Simulation summary

compound  space group  system  method  volume [Å³/atom]
Ca3SeC3  Cmmm  +1% uniaxial strain along [010]  HSE06  21
Sr2Au2ZnSi5  No. 38  uniaxial [100] strain of -0.5%  LDA  19
NbTa3  No. 71  at p = 8 GPa  r2SCAN  17
Ga5N3As2  R3m  -2% biaxial strain in the (10-10) plane  r2SCAN  15